AcTeF [No. 187] was studied in r2SCAN+rVV10, where its electrons per atom (filled shells, Te 5p) equals 4.4, its band centre from the valence band top (filled shells, Te 5p) equals -1.44 eV, its electrons per atom (filled shells, F 2p) equals 5.4 and its band centre from the valence band top (filled shells, F 2p) equals -5.60 eV. Within r2SCAN+U, K3Cu2F7 [I4/mmm] is found to have an electrons per atom (filled shells, K 3p) of 6.0, a band centre from the valence band top (filled shells, K 3p) of -11.73 eV, an electrons per atom (filled shells, Cu 3d) of 9.1, a band centre from the valence band top (filled shells, Cu 3d) of -3.69 eV, an electrons per atom (filled shells, F 2p) of 5.8 and a band centre from the valence band top (filled shells, F 2p) of -3.41 eV. Within r²SCAN, PtMnPbO$_{6}$ [No. 163] is found to have an electrons per atom (filled shells, Pt 5d) of 7.5, a band centre from the valence band top (filled shells, Pt 5d) of -3.97 eV, an electrons per atom (filled shells, O 2p) of 4.9 and a band centre from the valence band top (filled shells, O 2p) of -3.61 eV. Within r2SCAN+rVV10, GeSb$_{3}$Te$_{6}$ [No. 11] is found to have an electrons per atom (filled shells, Te 5s) of 1.9, a band centre from the Fermi level (filled shells, Te 5s) of -10.92 eV, an electrons per atom (filled shells, Te 5p) of 4.2 and a band centre from the Fermi level (filled shells, Te 5p) of -2.43 eV.